Simulation summary

Formula  Space group  Case  Method  Result
InAlO3  P6_3/mmc  for T = 300 K  DFT (r2SCAN)  lattice thermal conductivity along the a axis 30 W/(m·K); lattice contribution to the b-axis thermal conductivity 30 W/(m·K); lattice thermal conductivity along the c axis 26 W/(m·K)
zinc orthosilicate-V  Imma  for T = 600 K  DFT (r2SCAN)  κ_L 2.9 W/(m·K); κ_L (isotopically pure) 2.9 W/(m·K); lattice thermal conductivity at a grain size of 100 nm 2.5 W/(m·K); lattice thermal diffusivity α_L 0.76 mm²/s; heat capacity at constant volume (C_v) 3.79 MJ/(m³ K); C_v-weighted anharmonic phonon linewidth as % of frequency 6.2